Computed values

DFT (r2SCAN) run on amorphous InGaZnO4, Zn atom (bonded to 4 O; to 5 O without the defect; 3.72 Å from the defect) at an O vacancy (charge +2; the missing O was bonded to 2 In, 1 Ga and 1 Zn; nearest metals Ga at 2.1 Å, In at 2.4 Å, Zn at 2.6 Å, In at 2.8 Å and Zn at 3.2 Å) (remark: such values missed their lab check; a learned potential made the glass; includes a lasting rearrangement of the glass) finished: C_Q(⁶⁷Zn) = 24.5 MHz, electric field gradient asymmetry parameter = 0.60